Simulation summary

a hexagonal CrSi2(0001) slab (spin-unpolarized) was studied in r2SCAN, where its electron work function equals 4.17 eV. Measurements on CrSi2 (C40, P6222) find a work function of 3.9 eV.